With ωB97M-V//ωB97X-D3(BJ), we obtain for gaseous TaI (name: tantalum monoiodide) (remark: a ground state's spin is unsure) an electronic energy of the triplet relative to the quintet of -0.12 eV.
With r²SCAN+rVV10 on rescaled rev-vdW-DF2 geometries, we obtain for a layer of atomic O on the Al-terminated Al3Ta(110) surface (4.3 O atoms per nm²) (remark: the same calculation in rev-vdW-DF2 missed its lab check on pure metals) a mean adsorption energy per O atom (O taken from gaseous H2O minus H2, negative if exothermic) of -1.81 eV.
With PBEsol + Landauer transport, we obtain for the L12 Al3Sc(111) / 7 atomic planes of Ti-terminated rock-salt TiN(111) / L12 Al3Sc(111) junction (bottom to top, 1:4:1 surface-cell matching, strain up to 2.3%, close-packed rows parallel, leads aligned) (remark: the same calculation in r2SCAN missed its lab check on sharp joins of pure metals; an idealized interface) a specific resistance of 11.3 fΩ m², a mean electron reflection probability of 86.0 % and a Landauer conductance per area of 0.07611 ×10¹⁵ S/m².
Calculations on a C atom (bonded to H, 2 C and Mo; one of 5 alike) of intact adsorbed Mo(C6H6)2 on bare Ru(0001) surface (areal coverage of 0.99 per square nanometer) with PBEsol ΔSCF on r²SCAN+rVV10 geometries (remark: not checked against measurements; partly dissociated, with a bond stretched by over 18%; at best metastable, as a reacted form is lower) yield a core-level C 1s binding-energy shift (relative to C bonded to H, 2 C and Mo in gaseous Mo(C6H6)2, after adding the adsorbate-free surface's work function) of -0.24 eV.
Calculations on an O atom (of a hydroxyl; neighbours Ga at 2.03 Å (which has 5 O), Ga at 2.05 Å (5 O), Zn at 2.22 Å (5 O); H at 0.981 Å; 0.98 Å from the defect) at interstitial H (charge +1; as a hydroxyl; nearest metals Ga at 2.4 Å, Ga at 2.4 Å, Zn at 2.4 Å, Ga at 2.7 Å and Zn at 2.9 Å) in amorphous In-Ga-Zn-O (In:Ga:Zn = 1:2:1) with LAK on r²SCAN geometries (remark: such values missed their lab check; a learned potential made the glass) yield a quadrupole coupling C_Q of ¹⁷O of -5.55 MHz and a field-gradient asymmetry η of 0.63.
With HSE06, we obtain for N on O's site next to interstitial H in MgO in Fm-3m (in its lowest form at each charge) (remark: the pair may not be bound; not checked against measurements) a relaxation volume (charge -2, Fermi level at the valence band top) of 17.6 Å³, a relaxation volume (charge -2, Fermi level at the conduction band bottom) of -3.0 Å³, a slope of the formation energy with tensile biaxial strain in the (001) plane (charge -2, Fermi level at the valence band top, minimum over orientations) of -275 meV/%, a slope of the formation energy with tensile biaxial strain in the (001) plane (charge -2, Fermi level at the valence band top, maximum over orientations) of -238 meV/%, a slope of the formation energy with tensile strain under uniaxial stress along [110] (charge -2, Fermi level at the valence band top, minimum over orientations) of -139 meV/% and a slope of the formation energy with tensile strain under uniaxial stress along [110] (charge -2, Fermi level at the valence band top, maximum over orientations) of -108 meV/%.
Calculations on polar orthorhombic (Pca21) HfO₂ with Ce on 25% of the cation sites (zero pressure, single Hf₂₄Ce₈O₆₄ SQS realization, uniform (no nucleation or domain walls) switching via Pbcm with through-plane O displacement past the cations) with r²SCAN+rVV10 (remark: not checked against measurements) yield a switching barrier of 149.1 meV per formula unit, an energy of the reversed state relative to the start, with the dopants left in place of 1.4 meV per formula unit and a spontaneous polarization (half the charge switched along c) of 75.5 μC/cm².
With LDA, we obtain for wurtzite GaN with Mg on 16.7% of the cation sites and Ti on 16.7% of the cation sites ((0001) film at 0% biaxial strain, one quasi-random Ga32Mg8Ti8N48 cell, single domain) (remark: not checked against measurements) a piezoelectric constant e33 of 1.23 C/m², a piezoelectric constant e31 of -0.48 C/m², a piezoelectric constant e15 of -0.26 C/m² and a piezoelectric constant e31,f of a clamped film of -0.97 C/m².